DFT results

DFT (PBEsol) gives a neutral In vacancy in Zr2Pd2Ag2InAl (P-4m2) (32-atom cell, from the pure elements) an energy of formation of 2.83 eV.
r2SCAN meta-GGA gives the neutral point defect V$_\text{Ba}$ in BaIr intermetallic (R-3m, rhombohedral) (28-atom cell, Ba-rich) (remark: doubtful) an energy of formation of 2.69 eV.
DFT (PBEsol) gives the neutral point defect V$_\text{Ag}$ (next to 10 Ag and 2 Pd) in PdAg$_{8}$ intermetallic (I4/mmm, tetragonal) (27-atom cell, Pd-rich) an energy of formation of 1.15 eV.
PET-OMAD-S (machine-learned potential) gives a neutral Hf-on-Zr antisite (site 2 of 3) in HfZrCN (P3m1) (36-atom cell, from the pure elements) an energy of formation of -0.10 eV.
AM05 predicts that the neutral point defect V$_\text{In}$ (site 1 of 3) in indium gallium phosphide (In$_{2}$GaP$_{3}$) (Pmm2, orthorhombic) (24-atom cell, from the pure elements) (remark: doubtful: it includes the strain energy of another functional's geometry) has an energy of formation of 3.97 eV.
DFT-LDA predicts that a neutral Cd-on-Mg antisite (site 1 of 2) in Mg2Cd2Se3Te (Cm) (32-atom cell, from the pure elements) (remark: doubtful: it includes the strain energy of another functional's geometry) has an energy of formation of 1.35 eV.
DFT-LDA gives the neutral point defect V$_\text{Co}$ in Co$_{3}$Sn$_{7}$ intermetallic (Im-3m, cubic) (40-atom cell, Co-rich) (remark: doubtful: it includes the strain energy of another functional's geometry) an energy of formation of 1.03 eV.
HSE06 hybrid DFT predicts that the neutral point defect V$_\text{Pd}$ (12-fold site) in calcium yttrium palladium boride (CaYPd$_{8}$B$_{2}$) (P-31m, trigonal) (36-atom cell, from the pure elements) (remark: doubtful: it includes the strain energy of another functional's geometry) has an energy of formation of 1.84 eV.